First-principles data

## molybdenum (100) surface, bare before adsorption, with 7.6 × 10¹⁴ F atoms/cm² adsorbed, removal of one surface atom as MoF4(g), surface unit cell of 0.79 nm²
r²SCAN+rVV10 results
remark: not checked against measurements; an upper bound; r2SCAN+rVV10's magnetism here may be an artefact
energy of removal at the most favourable site found, using surface ligands where any are needed: 7.53 eV

## clean Ru(0001) surface, band of the C-H stretch of CH3 bonded to N (the lower in wavenumber of 2 such; 2 modes per cell) at the reacting site before the step NMe2* + H* → HNMe2 (earlier: HNMe2 dissociates at a bond to H), 1.0 nm² supercell
DFT-PBEsol results
remark: not checked against measurements
IR band intensity per simulation cell (electric field along the surface normal): 17 km/mol

## HCl on the clean W-terminated WC(0001) surface, adsorbed as the whole molecule, 1.14 per square nanometre
r²SCAN+rVV10 results
remark: at best metastable, as a reacted form is lower in r2SCAN+rVV10
net Bader charge of the adsorbate: -0.02 e
adsorption-induced work function change: -0.59 eV

## alpha-alumina, H interstitial (H_i), charge state -1
DFT-HSE06 results
smallest eigenvalue of the on-site force-constant matrix of H: 6.6 eV/Å²
middle eigenvalue of the on-site force-constant matrix of H: 6.6 eV/Å²
on-site force constant of H along the stiffest direction: 17.4 eV/Å²

## amorphous HfO2 with 6.7 OH per nm², reaction O-H* + SiMe2(nBu)(NMe2) → O-SiMe2(nBu)* + HNMe2 (SiMe2(nBu)(NMe2) = butyl(dimethylamino)dimethylsilane), 1.19 nm² cell
ωB97M-V//r²SCAN+rVV10 results
remark: not checked against measurements; one patch of a glass that a learned potential made
E(adsorbed products) − E(separated reactants): -2.05 eV
ΔEr for non-interacting reactants going to non-interacting products: -1.22 eV
product desorption energy: 0.83 eV

## the reaction Ta(N(CH3)2)2(NH3)* → Ta(HN(CH3)2)(N(CH3)2)(NH2)* on N-terminated ε-TaN(10-11)
harmonic transition-state theory on RPBE//rev-vdW-DF2 results
log10 of the forward rate coefficient in s⁻¹ at 200 °C: 5.7
log10 of the forward rate coefficient in s⁻¹ at 300 °C: 7.1
log10 of the forward rate coefficient in s⁻¹ at 400 °C: 8.1
log10 kb(300 °C) in s⁻¹, backward reaction: 5.6

## oxygen vacancy in amorphous mixed Ga–Zn oxide, metal ratio Ga:Zn = 2:1, realization no. 8 of the 168-atom cell, electron chemical potential at the CBM, atomic reference ½O2
HISS results
remark: a learned potential made the glass; not checked against measurements
E_form (q = 0, most stable site): 2.95 eV

## the aqueous cleavage of the Si-O bond of Si(OSiH3)F2-OSiH3 (a cluster model of SiO2) by F⁻ with NH4⁺, 3 further explicit waters, etchant at 1 mol/L, its parts already together, associative path
PBE0-D3(BJ)/SMD//B3LYP-D4 results
remark: this method missed its lab check
activation free energy at 25 °C (largest rise from the reactants or any earlier minimum): 48.9 kJ/mol
per-bond log10 TST rate (rate in s⁻¹) for 1 M preassociated etchant at T = 25 °C: 4.2

## the reaction CH3CH(CH3)OH* → CH3C(CH3)OH* + H* on Ni(111)
rev-vdW-DF2 results
remark: this method missed its lab check
reaction barrier measured from the adsorbed reactant: 0.91 eV
apparent activation barrier, referenced to the gas-phase reactant: 0.19 eV

## diamond cubic silicon (Fd-3m), Mo interstitial (Mo_i), most stable configuration of each charge state
DFT-r2SCAN results
relaxation volume in charge state +1 with the Fermi level at the valence band maximum: 5.0 Å3
Ω_rel for q = +1 with EF at the conduction-band minimum: 2.2 Å3
strain derivative of the defect formation energy, dE_f/dε, for biaxial tension in the (001) plane, q = +1, EF at the VBM: -38 meV/%
strain sensitivity of the defect formation energy under [110] uniaxial tensile stress, signed minimum over orientations (q = +1, Fermi level at VBM): -19 meV/%
maximum strain derivative of the defect formation energy over orientations, uniaxial tension along [110], charge state +1, Fermi level at the VBM: -17 meV/%

## IGZO (P2/m), oxygen–gallium divacancy (V_O–V_Ga), ordered-cation cell, O site, neighbours 2 Ga + 2 Zn, d_avg = 2.03 Å, M = 1 μB (q = +2), M = 2 μB (q = +1), metastable at q = +1
HISS results
remark: one charge is never the lowest (negative U)
mass-weighted lattice relaxation ΔQ between the +2 and +1 charge states: 4.71 amu^½ Å
largest atomic displacement between the +2 and +1 charge states: 0.37 Å

## α-quartz silica (P3_221), H interstitial next to a substitutional Ge impurity at the Si site (H_i–Ge_Si), charge 0, spin 1/2, about C1 symmetry, nucleus: H with 1 O at 0.97 Å, part of the defect, 2.79 Å from the atom with the most spin
PBEsol on HSE06 geometries results
remark: this charge is never the stable one
¹H Fermi contact coupling: 0.28 MHz
T(¹H) (A∥ = A_iso + 2T): 1.58 MHz
Voronoi spin population of the atom: 0.003 electrons